Within optB88-vdW, a phosphorus-for-selenium substitution (P_Se) in CaLaSe₂ (space group I4₁/amd) (1 in 16) is found to have a density of states within about 0.4 eV of the Fermi level of 0.337 states/eV per atom.
Within HSE12s, a (010) slab of F₄NiSr (about 7 Å thick (on the ordered crystal's own axes)) (remark: not the ground state) is found to have a largest spin moment on one atom of 1.824 μB.
Au₅CuNi₃ (space group Fmm2) was studied in SevenNet-0 (machine-learned potential) (remark: doubtful: it relaxed to a cell whose proportions differ from the given one's by over 8%), where its bulk modulus equals 148 GPa.
A niobium-for-germanium substitution (Nb_Ge) in Cu₂GeTe₄Zn (space group I-42m) (1 in 5) was studied in GGA-PBEsol (remark: doubtful), where its net spin moment of the cell equals 0.287 μB and its largest spin moment on one atom equals 0.253 μB.
A 2D sheet of BiSb₅SeTe₈ (space group Cm) (2 layers) was studied in rVV10, where its hole mass (harmonic mean over directions) equals 0.213 m_e.
A tantalum-for-magnesium substitution (Ta_Mg) in rocksalt MgSe (space group Fm-3m) (1 in 27) was studied in HSE, where its lattice constant a equals 5.455 Å, its mean distance from the doped site to its 6 nearest neighbours equals 2.713 Å and its change in volume per atom equals -0.098 %.
Within r²SCAN+SOC, a neutral Pt vacancy (next to 4 Pt and 8 Rh) in Rh2Pt3 (space group I4/mmm) (45-atom cell, Rh-rich) is found to have a formation energy of 1.29 eV.
Within HSE, F₁₆La₃Na₃O₂Sr₃ (space group P1) (far pair) is found to have a lattice constant a of 7.344 Å, a lattice constant b of 7.332 Å, a lattice constant c of 7.385 Å and a shortest distance between the two O atoms of 4.536 Å.
Within LDA, Ba₄Nb₂O₉ (space group P6₃/m) (remark: doubtful: it includes the strain energy of another functional's geometry) is found to have a formation energy of -3.21 eV/atom.
Within HISS, La₂PPd₆ (space group R-3m) is found to have a calculated band gap of 0.00 eV.
Within GGA-PBEsol, the (010) AgBaTe₃V surface (space group P2₁/m) (8.5 Å film) is found to have a magnetic moment of 0.33 μB/atom.
A platinum-for-manganese substitution (Pt_Mn) in AlMn (space group Pm-3m) (6.25% Pt) was studied in r²SCAN (remark: doubtful: the k-mesh, or the interpolation on it, may be too coarse), where its change in volume per atom equals 0.895 %.
Within PBEsol+DMFT, FeIr2Pd (space group R3m) is found to have a largest lasting moment of a d shell in the paramagnet of 1.308 μB, a largest instantaneous moment of a d shell of 2.188 μB and a mass enhancement of the quasiparticles of 1.896.
Br₂IInK (space group P1) was studied in HSE, where its density equals 3.646 g/cm³, its mean distance to the nearest neighbour equals 2.912 Å, its lattice constant a equals 7.954 Å, its lattice constant b equals 8.263 Å, its lattice constant c equals 8.195 Å and its mean distance from I to its 4 nearest neighbours equals 3.374 Å.
A neutral tin vacancy defect (v_Sn) (site 1 of 2) in S₁₀Sn₃Zr₂ (space group P-3m1) (45-atom cell, from the pure elements) was studied in PET-MAD-S 1.6+D3(BJ) (machine-learned potential), where its formation energy equals 3.39 eV.
Within MACE-MPA-0 (machine-learned potential), MgSrZn (space group P-6m2) (remark: without LO-TO splitting) is found to have a highest zone-center phonon of 199 cm-1.
Au₃CuPd₂Sn₆ (space group C2/m) was studied in r²SCAN, where its lattice constant a equals 21.98 Å, its lattice constant b equals 4.175 Å, its lattice constant c equals 5.523 Å, its density equals 10.35 g/cm³, its mean distance to the nearest neighbour equals 2.742 Å and its β of the conventional cell equals 90.06 °.
AuCl₆Cs₂Cu (space group I4/mmm) was studied in LC-ωPBE, where its median energy of the optical transitions equals 10.21 eV.
Pb substituting for Si in stannite Cu2ZnSiTe4 (space group I-42m) (1 in 5) was studied in HSE (remark: doubtful: it includes the strain energy of another functional's geometry), where its substitution energy equals 0.28 eV.
Within MACE-MPA-0+D3(BJ) (machine-learned potential), a lead-for-arsenic substitution (Pb_As) (site 2 of 2) in alpha-As₂Se₃ (1 in 16) (remark: doubtful: it relaxed to a cell whose proportions differ from the given one's by over 8%) is found to have a substitution energy of -0.44 eV.
Within r²SCAN, AlNi₄Pd₃ (space group Fmmm) is found to have a calculated band gap of 0.00 eV.
An indium-for-mercury substitution (In_Hg) in Ag₂GeHgS₃Se (space group Cm) (1 in 4) was studied in GGA-PBEsol (remark: doubtful), where its substitution energy equals -0.37 eV.
Within HSE, O₂Si (space group P1) is found to have a calculated band gap of 7.57 eV. In the lab, O2Si (phase not stated) shows a band gap of 9.0 eV (indirect).
Within MS-PBEl, the (11-20) AuPd₂Pt surface (space group R-3m) (11.1 Å film) is found to have a calculated band gap of 0.00 eV.
Within r²SCAN, the (010) Ge₅S₂SeTe₂ surface (space group Cm) (5.9 Å film) (remark: doubtful: it includes the strain energy of another functional's geometry) is found to have a surface energy of 0.29 J/m2.
Within GGA-PBEsol, Co₃IrNi₂ (space group P3m1) (remark: without LO-TO splitting) is found to have a highest zone-center phonon of 309 cm-1.
Within rVV10, a 2D sheet of GeS (space group P6₃mc) (3 layers) is found to have a cleavage energy of 0.69 J/m2.
Within HSE, the (110) NiSiSr surface (space group P2₁3) (8.8 Å film) (remark: doubtful: it includes the strain energy of another functional's geometry) is found to have a surface energy of 1.04 J/m2.
An indium-for-titanium substitution (In_Ti) in ε-NTi₂ (space group P4₂/mnm) (1 in 16) was studied in rev-vdW-DF2 (remark: doubtful: it includes the strain energy of another functional's geometry), where its substitution energy equals 3.86 eV.
The (010) surface of Ca3Pd2Au (space group Cmmm) (22.2 Å film) was studied in GGA-PBEsol, where its work function equals 2.82 eV.
A neutral Sn vacancy (site 5 of 7) in Sn7Si9 (space group Cm) (48-atom cell) was studied in SOGGA11 (remark: doubtful: a label or description may not fit the structure that was computed), where its net spin moment of the cell equals 0.052 μB and its largest spin moment on one atom equals 0.004 μB.
Within r²SCAN+rVV10, the (110) AgAl₅Ni₄ surface (space group P4/mmm) (6.1 Å film) is found to have a work function of 4.81 eV.